At the PBEsol on HSE06 geometries level, B on Si's site in Si2N2O in Cmc21 (charge 0, spin 1/2, about C1 symmetry) shows a total net spin on boron atoms of -0.01 electrons, a total net spin on nitrogen atoms of 0.86 electrons, a total net spin on oxygen atoms of 0.14 electrons and a total net spin on silicon atoms of 0.01 electrons.

According to r2SCAN on HSE06 geometries, O on N's site in BN in F-43m (charge 0, spin 1/2, about Td symmetry) (remark: this charge is never the stable one; may not be the lowest state of this charge; not fully relaxed; the cell is far too small for this state) has a total net spin on boron atoms of 0.77 electrons, a total net spin on nitrogen atoms of 0.21 electrons and a total net spin on oxygen atoms of 0.02 electrons.

According to r2SCAN on HSE06 geometries, a substitutional B impurity adjacent to a Mn interstitial in diamond cubic Si in Fd-3m, #227 (0 charge state, spin-2, near-Cs symmetry) has a total net spin on boron atoms of 0.06 electrons, a total net spin on manganese atoms of 3.46 electrons and a total net spin on silicon atoms of 0.48 electrons.

According to DD-PBE0 on HSE06 geometries, B at the C position adjacent to a C interstitial in 4H-SiC (4H, k site of the C sublattice, charge state 0 with S = 1/2, near-Cs symmetry) (remark: this charge is never the stable one) has a total net spin on boron atoms of 0.08 electrons, a total net spin on carbon atoms of 0.63 electrons and a total net spin on silicon atoms of 0.29 electrons.

At the DD-PBE0 on HSE06 geometries level, B at the Si position in zircon-type HfSiO4 (spin-1/2 center with charge 0, near-Cs symmetry) shows a total net spin on boron atoms of -0.01 electrons, a total net spin on hafnium atoms of -0.02 electrons, a total net spin on oxygen atoms of 1.03 electrons and a total net spin on silicon atoms of 0.00 electrons.

According to hybrid DFT (HSE06), B at the Si position adjacent to N at the O position in quartz (SiO2) in P3_221, #154 (spin-1/2 center with charge +1 and roughly C1 symmetry) has a total net spin on boron atoms of -0.01 electrons, a total net spin on nitrogen atoms of 0.66 electrons, a total net spin on oxygen atoms of 0.33 electrons and a total net spin on silicon atoms of 0.01 electrons.

According to hybrid DFT (HSE06), B on Ga's site next to interstitial N in wurtzite GaN in P63mc (charge +2, spin 1/2, about Cs symmetry) has a total net spin on boron atoms of -0.01 electrons, a total net spin on gallium atoms of 0.10 electrons and a total net spin on nitrogen atoms of 0.91 electrons.

At the hybrid DFT (HSE06) level, B on Hf's site in monoclinic HfO2 in P21/c (charge 0, spin 1/2, about C1 symmetry) shows a total net spin on boron atoms of 0.00 electrons, a total net spin on hafnium atoms of -0.03 electrons and a total net spin on oxygen atoms of 1.03 electrons.

At the DD-PBE0 on HSE06 geometries level, B on Ge's site in alpha-quartz GeO2 in P3121 (charge 0, spin 1/2, about C1 symmetry) shows a total net spin on boron atoms of 0.00 electrons, a total net spin on germanium atoms of -0.01 electrons and a total net spin on oxygen atoms of 1.01 electrons.